Calculated properties

crystal; space group; system; functional; remark; result
wet chemical oxidation of the Ge-Sn bond in GeSn (cluster model GeH2(OH)-SnH3) by HO2⁻ in water; -; 3 addl. explicit H2O, 1 M etchant, alt. path (not lowest found), stepwise oxidation; LC-ωPBE-D3(BJ)/SMD//B3LYP-D4; "this method missed its lab check; rough, as a constrained structure stands in for a saddle"; Gibbs energy barrier at 25 °C (largest rise from the reactants or any minimum reached first) 103.0 kJ/mol
clean (111) surface of copper; -; "reaction RuO4 → RuO3* + O* at a full inhibitor layer of butylphosphonic acid (bound by BuPO3H2 → PC4H10O3* + ½ H2; 5.4 per nm²), 1.48 nm² supercell"; rev-vdW-DF2//r²SCAN+rVV10; "not checked against measurements; a higher saddle may lie on the way; from a constrained structure, not a true saddle; the inhibitors move aside, over an unknown barrier"; "transition-state energy (relative to the separated reactants) 2.11 eV; shift of the transition-state energy by the inhibitor (inhibited less uninhibited surface, each at its best site) 3.90 eV"
cubic boron arsenide; F-43m, cubic; F_As; r²SCAN; -; "Bader charge of the F atom (defect charge +1) -0.88 e; Bader charge of the F atom (defect charge 0) -0.90 e; Bader charge of the F atom (defect charge -1) -0.91 e"
body-centered tetragonal indium; -; -; GGA-PBEsol; not checked against measurements; "squared Drude plasma energy (along a) 109 eV²; squared Drude plasma energy (along c) 114 eV²"
polar Pca2_1 Hf0.5Zr0.5O2(001) slab between the (0001) faces of two ruthenium electrodes shorted together; -; 8 cation monolayers, chemically ordered, hcp Ru epitaxially strained to the ferroelectric, atomically sharp interfaces, monodomain, P referenced to the Fm-3m fluorite phase; TASK on r²SCAN+rVV10 geometries; "the same calculation in HSE06 missed its lab check; the electrode is strained by up to 5.9%"; "electron barrier (interface that the polarization points away from) 2.48 eV; electron barrier (interface that the polarization points toward) 2.75 eV; hole barrier (interface that the polarization points away from) 2.87 eV; hole barrier (interface that the polarization points toward) 2.60 eV"
HfO2 on In-terminated InAs(001); -; "O atom (bonded to 2 Hf at 1.92 to 2.01 Å with an angle of 138°; 2.6 Å into the amorphous HfO2 from the interface) in a stack"; r²SCAN ΔSCF on HSE06 geometries; "atoms' shifts narrowly missed their lab check; one small model of the interface"; core-level O 1s binding-energy shift (relative to the mean line inside the amorphous HfO2) -0.81 eV
gas-phase dissociative electron attachment e⁻ + Ga(SiMe3)Cl2 → GaCl2⁻ + SiMe3; -; -; PBE0-D3(BJ)//ωB97X-D3(BJ); not checked against measurements; thermochemical threshold energy at 0 K 0.08 eV
rutile (titanium dioxide); -; Cr_i; r²SCAN with HSE06 band edges; "a lower state may be missing; less sure for a partly filled d or f shell; the host's gap is unsure"; "transition level above valence band (+4/+3) 1.28 eV; transition level below conduction band (+4/+3) 2.10 eV; transition level above valence band (+3/+2) 2.82 eV; transition level below conduction band (+3/+2) 0.56 eV"
interstitial O at the Σ11 (113)[1-10] symmetric tilt grain boundary in L12 Al3Sc; -; optimal segregation site, A = 1.11 nm² per solute atom; r²SCAN; -; "shortest O-Al distance from the solute 1.83 Å; shortest O-Sc distance from the solute 2.12 Å; Bader charge of the O solute -1.76 e; Voronoi volume of the O solute 11.2 Å³"
otherwise H-passivated (110) surface of Si; -; "band of the Ge-Cl stretch of Cl bonded to Ge (mixed with the motion of the slab's own bonds; one mode per cell) at the reacting site after the step SiH2Cl2(g) → SiH2Cl* + Cl* (at two bonded surface atoms (bare Ge and bare Ge)), cell area 1.3 nm²"; r²SCAN+rVV10; "the product may have lower forms; less sure, as it couples to atoms that were held"; "harmonic wavenumber 367 cm-1; harmonic wavenumber with D in place of H 362 cm-1"
[Cr(C5H7O2)(H2O)4]2+ cation in aqueous media; -; "octahedral, quartet, ligand bound by 2 carbonyl O; ligand, in any protonation state: acetylacetonate"; B3LYP-D4/C-PCM with no outer waters; -; "O-H bond length of the most positive H 0.974 Å; zero-point energy 561.5 kJ/mol; coordination number of Cr 6"
cobalt disilicide; Fm-3m, cubic; decohesion between adjacent (311) planes, structure prototype: CaF2; r²SCAN; "this method missed its lab check; may be of another magnetic state; r2SCAN probably overstates the clean faces' magnetism; leaves out plastic flow and lattice trapping"; "Griffith mode-I fracture toughness (lowest over the crack front's directions) 0.99 MPa m^0.5; Griffith mode-I fracture toughness (highest over the crack front's directions) 1.02 MPa m^0.5"
gas-phase dissociative electron attachment e⁻ + MoMe(CO)3 → Mo(CO)3⁻ + CH3; -; -; CCSD(T)//ωB97X-D3(BJ); not checked against measurements; thermochemical threshold energy at 0 K 0.24 eV
glassy InGaZnO4; -; "In atom (bonded to 5 O and 1 H; to 6 O without the defect; 1.98 Å from the defect) at an O vacancy holding two H (charge 0; as two H on metals; the missing O was bonded to 2 In and 1 Zn; nearest metals In at 2.0 Å, In at 2.4 Å, Zn at 3.2 Å, Ga at 3.3 Å and Ga at 3.6 Å)"; r²SCAN; "not checked against measurements; a learned potential made the glass; with the core hole its sign may differ"; "initial-state In 1s binding-energy shift (relative to its element's mean in the defect-free film) 0.16 eV; initial-state In 1s binding-energy shift (relative to the same atom without the defect) 0.16 eV"
gas-phase negative ion formation via e⁻ + RhF(CO)3 → Rh(CO)3 + F⁻; -; -; PBE0-D3(BJ)//ωB97X-D3(BJ); not checked against measurements; thermochemical threshold energy at 0 K 0.92 eV
gaseous AuCl; -; name: gold monochloride; ωB97X-D3(BJ); -; Au-Cl distance 2.235 Å